Simulation summary

amorphous HfO2 with an initial OH coverage of 6.7 nm⁻², after substitution of 5.0 OH/nm² by Br, reaction OH(surface) + 1/2 Br2(g) → Br(surface) + 1/2 O2(g) + 1/2 H2(g), 1.20 nm² surface cell by RPBE//r2SCAN+rVV10 (remark: not checked against measurements; a rebuilt layer, which a real surface needn't reach; one patch of a glass that a learned potential made) -> coverage-averaged reaction energy, 0 → this coverage 1.69 eV
vapor-phase oxidative addition (OA) step Rh(CH2CHCH2)(CO) + CH3CH2I → Rh(CH2CHCH2)(C2H5)I(CO) by transition-state theory with Eckart tunneling on PBE0-D3(BJ)//ωB97X-D3(BJ) (remark: the same calculation in ωB97M-V missed its lab check on rates; overstated, as the saddle lies below the reactants; may be far slower at low pressure; backside and radical paths weren't searched) -> log₁₀ of the rate coefficient in cm³ molecule⁻¹ s⁻¹ at 100 °C in the high-pressure limit -10.7, log₁₀ of the rate coefficient in cm³ molecule⁻¹ s⁻¹ at 200 °C in the high-pressure limit -11.7, log₁₀ of the rate coefficient in cm³ molecule⁻¹ s⁻¹ at 300 °C in the high-pressure limit -12.4, log₁₀ of the rate coefficient in cm³ molecule⁻¹ s⁻¹ at 400 °C in the high-pressure limit -12.8
Ru(CH3CH(CH2)CH3)F4 adsorbed on Al-terminated RuAl(100) by RPBE//rev-vdW-DF2 (remark: the same calculation in rev-vdW-DF2 missed its lab check) -> formation energy referenced to solid Ru and gas-phase CH4, HF and H2 -0.48 eV
gaseous GeCl3(OAc), name: (acetato)trichlorogermane by PBE0-D3(BJ)//ωB97X-D3(BJ) (remark: not checked against measurements) -> vertical IP 10.56 eV, adiabatic ionization potential 9.85 eV, vertical electron affinity (VEA) 0.39 eV, adiabatic electron affinity EA_ad 1.89 eV, VDE (anion) 3.59 eV